Calculated properties

Crystal, Case, Method, Remark, Fermi-contact hyperfine coupling a for silicon-29 [MHz], Anisotropic ²⁹Si hyperfine constant b (A∥ = a + 2b) [MHz]
4H-SiC, "Be on the Si site adjacent to Be on the Si site, 4H polytype, charge -1, spin 1/2, on the hexagonal site of Si and the hexagonal site of Si, about C1 symmetry, nucleus: Si with 4 C at 1.86 to 1.90 Å, 1.86 Å from the atom with the most spin", HSE06, the isotropic part lacks core polarization, 25.3, 0.83